* orthorhombic Cs₂GeI₃Cl (Cmc2₁): at 0 K, r²SCAN+rVV10 maximum rij^S 35.10 pm/V, clamped Pockels figure of merit n³r maximised over direction 291.7 pm/V, maximum clamped n³r/ε (ε along the applied field) 30.45 pm/V
* tetragonal Rb₂CaAu₂H₂ (I4/mmm): r²SCAN net magnetic moment μ 0.00 μB per atom
* tetragonal Sr₂ScO₃Cl (I4mm): r²SCAN ρ 3.99 g cm⁻³, energy above the convex hull of competing phases 88 meV atom⁻¹, cohesive energy (E_coh) 5.73 eV per atom
* cubic MgPtSn (F4̄3m): r²SCAN r2SCAN electron-phonon resistivity at 300 K in the lowest-resistivity direction 7.14 μΩ cm, ρ_max/ρ_min over crystal directions in r2SCAN 1, phonon contribution to the resistivity at 77 K (Ziman formula, r2SCAN meta-GGA) 1.31 μΩ cm, r2SCAN phonon-limited TCR at 300 K 0.35 % per K, Drude scattering time τ at 300 K 12.6 fs, ħω_p (r²SCAN) 7.36 eV
* orthorhombic GeS₂ (Ibam): r²SCAN+rVV10 net magnetic moment μ 0.00 μB per atom
* orthorhombic NaIn(CO₃)₂ (Pbcn): HSE06 net magnetic moment μ 0.00 μB per atom
* tetragonal AuPbBi (P4/nmm): r²SCAN ρ 11.88 g cm⁻³, energy above the convex hull of competing phases 47 meV atom⁻¹, cohesive energy (E_coh) 2.87 eV per atom, DOS at EF 0.41 per eV per atom
* trigonal HgSbO₃ (P3̄1m): r²SCAN calculated band-gap energy 1.32 eV